First-principles data

Compound & Symmetry & Method & Result \\
\hline
Ag4Au7Zn & P-1 & r²SCAN & nearest-neighbour Au–Zn distance 2.58 Å; Au–Au nearest-neighbor distance 2.71 Å; nearest-neighbour Ag–Au distance 2.82 Å; Ag–Ag nearest-neighbor distance 2.83 Å \\
V3Cr2Au & P4/mmm, No. 123 & r²SCAN & nearest-neighbour V–Cr distance 2.53 Å; nearest-neighbour V–Au distance 2.76 Å \\
Y4RhSn & C2/c, No. 15 & r²SCAN & nearest-neighbour Y–Rh distance 2.83 Å; nearest-neighbour Y–Sn distance 3.20 Å \\
LaY3Se4 & P63/mmc, No. 194 & r2SCAN+rVV10 & nearest-neighbour Y–Se distance 2.86 Å; nearest-neighbour La–Se distance 3.05 Å \\
Hg4AsI5 & Cmce, No. 64 & r2SCAN+rVV10 & nearest-neighbour Hg–As distance 2.51 Å; nearest-neighbour Hg–I distance 2.66 Å \\
ZrAgAl2 & P4/mmm, No. 123 & r²SCAN & nearest-neighbour Ag–Al distance 2.90 Å; nearest-neighbour Zr–Al distance 2.90 Å \\
Ag3Ni2RhO6 & C2/m & r2SCAN+U & nearest-neighbour Rh–O distance 1.99 Å; nearest-neighbour Ni–O distance 2.02 Å; nearest-neighbour Ag–O distance 2.07 Å \\
AlAsO4 & I41md, No. 109 & r²SCAN & nearest-neighbour As–O distance 1.77 Å; nearest-neighbour Al–O distance 1.86 Å \\